DFT results

Compound & Symmetry & System & Functional & Remark & Result \\
\hline
Ba₃SiS₅ & Pnma & Sn incorporated on the Si sublattice & r²SCAN+rVV10, against HSE06's band edges & - & defect's donor level, below the conduction-band bottom 3.30 eV; defect's acceptor level, above the valence-band top 2.64 eV; defect's deepest level, from the nearer band edge 1.18 eV \\
AgGaTeS & Cc & Si incorporated on the S sublattice & r²SCAN+rVV10, against HSE06's band edges & - & defect's donor level, below the conduction-band bottom 1.42 eV; defect's acceptor level, above the valence-band top 0.82 eV; defect's deepest level, from the nearer band edge 0.81 eV; peak of the defect's emission 0.68 eV \\
M'-LuTaO₄ & P2/c & Mg incorporated on the Lu sublattice & r²SCAN, against HSE06's band edges & - & defect's donor level, below the conduction-band bottom 4.82 eV; defect's acceptor level, above the valence-band top 0.94 eV; defect's deepest level, from the nearer band edge 0.94 eV \\
Hg₂Cd₃SeS₄ & I4̄m2 & Tl incorporated on the Hg sublattice & a hydrogen-like model (on r²SCAN+rVV10's band mass) & a hydrogen-like estimate & defect's donor level, below the conduction-band bottom 0.01 eV; defect's deepest level, from the nearer band edge 0.01 eV \\
Hf₇SiO₁₆ & P1 & Pb incorporated on the Hf sublattice & r²SCAN, against HSE06's band edges & - & defect's donor level, below the conduction-band bottom 5.17 eV; defect's acceptor level, above the valence-band top 3.13 eV; defect's deepest level, from the nearer band edge 2.96 eV \\
ferroelectric orthorhombic ZrO₂ & - & vanadium incorporated on the Zr sublattice & r²SCAN, against HSE06's band edges & - & defect's donor level, below the conduction-band bottom 3.26 eV; defect's acceptor level, above the valence-band top 2.79 eV; defect's deepest level, from the nearer band edge 2.70 eV \\
Ti3W2O12 & Pbcn & interstitial Li & r²SCAN, against HSE06's band edges & - & defect's donor level, below the conduction-band bottom 0.25 eV; defect's deepest level, from the nearer band edge 0.25 eV \\
diamond-cubic Ge & Fd-3m & interstitial Zn & r²SCAN, against HSE06's band edges & - & defect's donor level, below the conduction-band bottom 0.54 eV; defect's deepest level, from the nearer band edge 0.22 eV \\
CdI2-type SiS₂ & P3̄m1 & Zn at an interstitial site & a hydrogen-like model (on r²SCAN+rVV10's band mass) & a hydrogen-like estimate & defect's donor level, below the conduction-band bottom 0.06 eV; defect's deepest level, from the nearer band edge 0.23 eV \\
AgMg₂AlTe₄ & I4̄2m & Cu at an interstitial site & r²SCAN+rVV10, against HSE06's band edges & - & defect's donor level, below the conduction-band bottom 0.65 eV; defect's acceptor level, above the valence-band top 2.03 eV; defect's deepest level, from the nearer band edge 0.65 eV \\
BeSnP₂ & I4̄2d & Sb incorporated on the Sn sublattice & r²SCAN, against HSE06's band edges & - & defect's donor level, below the conduction-band bottom 0.27 eV; defect's deepest level, from the nearer band edge 0.27 eV \\
Pb₃TiO₅ & P2₁ & Li at an interstitial site & r²SCAN, against HSE06's band edges & - & defect's donor level, below the conduction-band bottom 0.73 eV; defect's acceptor level, above the valence-band top 2.83 eV; defect's deepest level, from the nearer band edge 0.73 eV \\
Al4GeO8 & C2/m & interstitial Zn & r²SCAN, against HSE06's band edges & - & defect's donor level, below the conduction-band bottom 2.48 eV; defect's deepest level, from the nearer band edge 2.48 eV \\
c-Zr₃N₄ & I4̄3d & Zn at an interstitial site & a hydrogen-like model (on r²SCAN's band mass) & a hydrogen-like estimate & defect's donor level, below the conduction-band bottom 0.00 eV; defect's deepest level, from the nearer band edge 0.01 eV \\
LaBiO₃ & R3c & N at an interstitial site & r²SCAN, against HSE06's band edges & - & defect's donor level, below the conduction-band bottom 2.65 eV; defect's acceptor level, above the valence-band top 1.85 eV; defect's deepest level, from the nearer band edge 2.15 eV \\
La4Bi2O9 & P1 & interstitial Mg & r²SCAN, against HSE06's band edges & - & defect's donor level, below the conduction-band bottom 1.21 eV; defect's deepest level, from the nearer band edge 1.78 eV \\